Within SOGGA, InCrFBrCl in Pmm2 (no spin) is found to have an electronic density of states near the Fermi level (within about 0.2 eV) of 1.786 states/eV per atom.